Task: estimate the RPBE result for H at the coincidence interface of Rh(111) with O-terminated α-quartz SiO2(0001) (one solute atom per 0.81 nm², matched at 13:4 surface cells, rotated by 13.9°, SiO2 strained by -1.5% and -1.5%) (remark: the same calculation in r2SCAN missed its lab check; an idealized interface, with no sites tried inside the SiO2; the fracture surfaces are metastable; the bare oxygen-rich face may have a lower form).
Answer: Rice-Wang change in the work of separation per solute atom (negative if embrittling) (solute on the Rh fracture surface) -0.08 eV

Q: What does DFT-PBEsol give for Ag at the Σ13 (31-40)[0001] symmetric tilt grain boundary in hcp Ru (one solute atom per 0.83 nm²) (remark: only its sign in r2SCAN was checked against measurements)?
A: The Rice-Wang change in the work of separation per solute atom (negative if embrittling) (solute at its most stable site on either fracture surface) is -1.34 eV.

Q: What does DFT-r2SCAN give for Mn-for-Ni substitution at the Σ5 (210)[001] STGB of fluorite NiSi2 (1 solute atom per 1.30 nm²) (remark: not checked against measurements; the cut leaves faces that lie above the crystal's plain ones)?
A: The Rice-Wang change in the work of separation per solute atom (negative if embrittling) (solute at its most stable site on either fracture surface) is 0.38 eV, the change in the work of separation per area (solute at its most stable site on either fracture surface) is 0.05 J/m² and the free-surface segregation energy from a substitutional site in bulk NiSi2 (negative if bound) (solute at its most stable site on either fracture surface) is 0.54 eV.

Task: estimate the rev-vdW-DF2 result for As substituting for Si at the coincidence interface of B20 CoSi(001) with two sheets of graphene (a single solute atom per 0.77 nm², 4:15 in-plane cell ratio, misoriented by 15°, graphene strained 0.8%/-3%) (remark: the same calculation in r2SCAN missed its lab check; an idealized interface, with no sites tried inside the graphene; the interface was relaxed in a higher electronic state).
Answer: Rice-Wang change in the work of separation per solute atom (negative if embrittling) (solute on the CoSi fracture surface) -0.11 eV

Q: What does DFT-r2SCAN give for Pd impurity at the bcc Mo Σ7 (321)[-111] symmetric tilt GB (1 solute atom per 0.93 nm²) (remark: only its sign was checked against measurements)?
A: The Rice-Wang change in the work of separation per solute atom (negative if embrittling) (solute at its most stable site on either fracture surface) is -0.61 eV and the change in the work of separation per area (solute at its most stable site on either fracture surface) is -0.11 J/m².

Task: estimate the DFT-PBEsol result for Ag_Ir at the Σ5 (310)[001] STGB of CsCl-type IrAl (1 solute atom per 0.85 nm²) (remark: not checked against measurements).
Answer: Rice-Wang change in the work of separation per solute atom (negative if embrittling) (solute at its most stable site on either fracture surface) -0.89 eV

Q: What does DFT-r2SCAN give for Ir(Pd) Σ11 (113)/[1-10] symmetric tilt grain boundary, fcc Ir host with Pd at the boundary (1 solute atom per 0.86 nm²) (remark: only its sign was checked against measurements)?
A: The Rice-Wang change in the work of separation per solute atom (negative if embrittling) (solute at its most stable site on either fracture surface) is -0.75 eV and the change in the work of separation per area (solute at its most stable site on either fracture surface) is -0.14 J/m².

Q: What does RPBE give for silicon segregated at the Ir(111)∥Ti(0001) coincidence interface (areal solute density 1/1.02 nm⁻², commensurate 16:13 surface cells, θ = 13.9°, ε(Ti) = 2.7%, 2.7%) (remark: the same calculation in r2SCAN missed its lab check; an idealized interface, with no sites tried inside the Ti; the interface's composition is only metastable; a lower structure may exist; the conductor would break within itself first)?
A: The Rice-Wang change in the work of separation per solute atom (negative if embrittling) (solute on the Ir fracture surface) is -0.65 eV.

Task: estimate the RPBE result for Co substituting for Ni at the coincidence interface of NiAl(110) with Si-terminated 3C-SiC(111) (area per solute 1.16 nm², supercell with 10:14 surface cells, rotation angle 10.9°, in-plane strains in SiC of 1.4% and -0.6%) (remark: the same calculation in r2SCAN missed its lab check; an idealized interface, with no sites tried inside the SiC; includes a transfer of charge that parted faces wouldn't have).
Answer: Rice-Wang change in the work of separation per solute atom (negative if embrittling) (solute on the SiC fracture surface) 1.24 eV